Computed values

formula	symmetry	functional	result
Na₂SrPuF₈	I-4m2, #119	r2SCAN+U	magnetisation 0.27 T
LaCrFeP₂	I-4m2, #119	r²SCAN	magnetisation 0.51 T; spin polarisation at Fermi level -3 %
Ca₈Mg₂Ga	C2/m, #12	r²SCAN	magnetisation 0.013 T; spin polarisation at Fermi level -11 %
RhPt₁₂Cu₃	P4/mmm, #123	r²SCAN	magnetisation 0.12 T; spin polarisation at Fermi level -12 %